Simulation summary

* VSbS₂ (C2/c): r2SCAN worst-axis resistivity scaling figure of merit ρ_0 × λ 105 ×10⁻¹⁶ Ω m²
* LaNiHf₂N₄ (Cmcm): r2SCAN worst-axis resistivity scaling figure of merit ρ_0 × λ 100 ×10⁻¹⁶ Ω m², current spin polarisation P -82 %
* Hf3Rh4Ag (R-3m): r2SCAN worst-axis resistivity scaling figure of merit ρ_0 × λ 15.5 ×10⁻¹⁶ Ω m²
* Zr3Cu9Al2 (Immm): r2SCAN worst-axis resistivity scaling figure of merit ρ_0 × λ 18.8 ×10⁻¹⁶ Ω m²
* LaAu₂GaAl (P4/nmm): r2SCAN worst-axis resistivity scaling figure of merit ρ_0 × λ 16.9 ×10⁻¹⁶ Ω m²
* Sr2RhIrZn6 (R-3m): r2SCAN worst-axis resistivity scaling figure of merit ρ_0 × λ 27.6 ×10⁻¹⁶ Ω m²
* NbNi₁₅Si₄ (P4/mmm): r2SCAN worst-axis resistivity scaling figure of merit ρ_0 × λ 124 ×10⁻¹⁶ Ω m²
* Sr2Ga2Al (C2/m): r2SCAN worst-axis resistivity scaling figure of merit ρ_0 × λ 64.6 ×10⁻¹⁶ Ω m²
* CaLaAu₁₀ (Pmmm): r2SCAN worst-axis resistivity scaling figure of merit ρ_0 × λ 25.5 ×10⁻¹⁶ Ω m²
* Pd3PtAu2 (P4/mmm): r2SCAN worst-axis resistivity scaling figure of merit ρ_0 × λ 13.9 ×10⁻¹⁶ Ω m², current spin polarisation P 24 %
* Sr₃Al₂ZrO₉ (P3̄m1): r2SCAN worst-axis resistivity scaling figure of merit ρ_0 × λ 48.9 ×10⁻¹⁶ Ω m², current spin polarisation P -99 %
* SrCaPt (Pnma): r2SCAN worst-axis resistivity scaling figure of merit ρ_0 × λ 42.8 ×10⁻¹⁶ Ω m²
* LaPt₂Cu (R3̄m): r2SCAN worst-axis resistivity scaling figure of merit ρ_0 × λ 23.6 ×10⁻¹⁶ Ω m²
* Fe₅IrPt₂ (I4/mmm): r2SCAN worst-axis resistivity scaling figure of merit ρ_0 × λ 11.0 ×10⁻¹⁶ Ω m², current spin polarisation P 63 %
* ScCoAl4 (Pmma): r2SCAN worst-axis resistivity scaling figure of merit ρ_0 × λ 34.2 ×10⁻¹⁶ Ω m²
* Hf₂ZrRh₃ (P3̄m1): r2SCAN worst-axis resistivity scaling figure of merit ρ_0 × λ 12.2 ×10⁻¹⁶ Ω m²